## Ti(HPO3)2 (P-3)
r2SCAN+rVV10 results
energy above competing phases: -10 meV/atom

## Mg4Rh3PtGa (Amm2)
r2SCAN results
energy above competing phases: 20 meV/atom
states at Fermi level: 0.23 per eV per atom